{"formula": "Ca₆InGaO₂", "sg": "Fm-3m, #225", "xc": "MACE-MPA-0 (machine-learned potential)", "remark": "without LO-TO splitting", "top zone-centre optical mode [cm-1]": 299}
{"formula": "HfSn₃O₈", "sg": "Pmmm, #47", "xc": "r2SCAN", "remark": "without LO-TO splitting", "top zone-centre optical mode [cm-1]": 783}
{"formula": "Ti2TaW5", "sg": "C2/m", "case": "+1.5% biaxial strain in the (001) plane", "xc": "r2SCAN", "remark": "without LO-TO splitting", "top zone-centre optical mode [cm-1]": 294}
{"formula": "PbSiO₄", "sg": "C222₁, #20", "xc": "PBEsol", "remark": "without LO-TO splitting", "top zone-centre optical mode [cm-1]": 973}